First-principles data

formula  space group  case  method  remark  result
ordered Zr₀.₇₅Hf₀.₂₅O₂  Pmm2  +1% uniaxial strain along [001]  RPBE  -  directionally averaged hole effective mass (harmonic mean) 1.281 m_0
InF3  Pm-3m  -2.4% biaxial strain in the (001) plane  r²SCAN  doubtful  directionally averaged hole effective mass (harmonic mean) 0.903 m_0
HgZn₂SeTe₂  P3m1  -  r²SCAN  -  directionally averaged hole effective mass (harmonic mean) 0.134 m_0
ordered NaTa₀.₅Nb₀.₅O₃  P4/mmm  -  GGA-PBE  doubtful  directionally averaged hole effective mass (harmonic mean) 1.698 m_0
monoclinic ZrO2  P21/c  +3% biaxial strain in the (001) plane  DFT-LDA  doubtful  directionally averaged hole effective mass (harmonic mean) 2.302 m_0
ordered In₀.₅Sc₀.₂₅Al₀.₂₅N  Cm  +1% uniaxial strain along [100]  r²SCAN  doubtful  directionally averaged hole effective mass (harmonic mean) 1.483 m_0
Sr2HfZrO6  P21/c  +2.4% biaxial strain in the (001) plane  GGA-PBEsol  doubtful  directionally averaged hole effective mass (harmonic mean) 8.885 m_0
ordered In₀.₂₅Ga₀.₇₅Se₀.₇₅S₀.₂₅  P3m1  at 6 GPa  r2SCAN+D3(BJ)  -  directionally averaged hole effective mass (harmonic mean) 0.267 m_0
SrTiO₃  R3m  on the lattice of BaTiO3  r²SCAN  -  directionally averaged hole effective mass (harmonic mean) 1.357 m_0
CaCdC₂O₆  R3̄  +1.5% biaxial strain in the (10-10) plane  GGA-PBEsol  -  directionally averaged hole effective mass (harmonic mean) 1.892 m_0; strain energy 1.619 meV/atom; mean in-plane stress σ_∥ (positive = tensile) 1.717 GPa
SnSi7C8  P3m1  -  PBE+D3  -  directionally averaged hole effective mass (harmonic mean) 0.621 m_0
GeBiSbTe₄  -  two-dimensional structure  GGA-PBEsol  -  directionally averaged hole effective mass (harmonic mean) 0.377 m_0
SnSi4C5  R3m  +3.6% biaxial strain in the (11-20) plane  GFN1-xTB (tight binding)  -  directionally averaged hole effective mass (harmonic mean) 1.127 m_0; strain energy 39.02 meV/atom; mean in-plane stress σ_∥ (positive = tensile) 14.18 GPa
Pb₂AlNbO₆  P4/mmm  +1% biaxial strain in the (001) plane  DFT-LDA  -  directionally averaged hole effective mass (harmonic mean) 0.405 m_0; strain energy 2.572 meV/atom; mean in-plane stress σ_∥ (positive = tensile) 3.717 GPa
low quartz (SiO₂)  -  +1% uniaxial strain along [0001]  PW91  doubtful  directionally averaged hole effective mass (harmonic mean) 4.032 m_0
ordered Al₀.₇₅Ga₀.₂₅Sb₀.₅As₀.₅  Cmm2  +3.6% biaxial strain in the (001) plane  GGA-PBEsol  doubtful: the gap is so narrow that the bands may be inverted  directionally averaged hole effective mass (harmonic mean) 0.086 m_0
Hf2ZrSiO8  I-4m2  +1.5% biaxial strain in the (001) plane  vdW-DF-cx  -  directionally averaged hole effective mass (harmonic mean) 4.279 m_0
ordered Si₀.₅Ge₀.₅  P3̄m1  -  WC  -  directionally averaged hole effective mass (harmonic mean) 0.174 m_0
Ge2CO6  C222  -  DFT-LDA  doubtful  directionally averaged hole effective mass (harmonic mean) 3.077 m_0
YScInN3  P3m1  -  GGA-PBEsol  doubtful  directionally averaged hole effective mass (harmonic mean) 0.417 m_0
AlSe  -  two-dimensional structure  r2SCAN+SOC  -  directionally averaged hole effective mass (harmonic mean) 2.874 m_0
HgBr₂  -  two-dimensional structure  GLLB-SC  doubtful  directionally averaged hole effective mass (harmonic mean) 1.193 m_0
ordered Hf₀.₅Ti₀.₅O₂  Pmn2₁  -1.5% uniaxial strain along [010]  GGA-PBEsol  doubtful  directionally averaged hole effective mass (harmonic mean) 4.015 m_0
ordered Ge₀.₂Si₀.₈  R3m  -1% biaxial strain in the (10-10) plane  GGA-PBEsol  -  directionally averaged hole effective mass (harmonic mean) 0.196 m_0; strain energy 2.617 meV/atom; mean in-plane stress σ_∥ (positive = tensile) -2.015 GPa
CaYbMg₄Bi₄  C2/m  -  GGA-PBEsol  4f levels left out  directionally averaged hole effective mass (harmonic mean) 0.096 m_0
ScGa₂BN₄  Pm  -  optB88-vdW  -  directionally averaged hole effective mass (harmonic mean) 0.462 m_0
ZrSnS₄  P3̄m1  -  DFT-LDA  -  directionally averaged hole effective mass (harmonic mean) 0.718 m_0
ordered Si₂.₅Ge₀.₅N₄  Pm  -1.5% uniaxial strain along [100]  GGA-PBEsol  -  directionally averaged hole effective mass (harmonic mean) 1.062 m_0; strain energy 2.128 meV/atom; uniaxial tensile stress (negative in compression) -4.090 GPa
ordered Ge₀.₂₅Si₀.₇₅O₂  C2  +1.6% biaxial strain in the (001) plane, other dimensions held  DFT-LDA  -  directionally averaged hole effective mass (harmonic mean) 2.343 m_0; strain energy 0.863 meV/atom; mean in-plane stress σ_∥ (positive = tensile) 0.783 GPa
ordered Ba₀.₅Sr₀.₅ZrO₃  Amm2  +2% biaxial strain in the (001) plane, other dimensions held  GGA-PBEsol  doubtful  directionally averaged hole effective mass (harmonic mean) 1.332 m_0
Y2GaScN4  P3m1  at 3 GPa  GGA-PBE  -  directionally averaged hole effective mass (harmonic mean) 0.878 m_0
Na₅LiF₆  C2/m  -1.5% uniaxial strain along [100], other dimensions held  GGA-PBE  doubtful  directionally averaged hole effective mass (harmonic mean) 2.574 m_0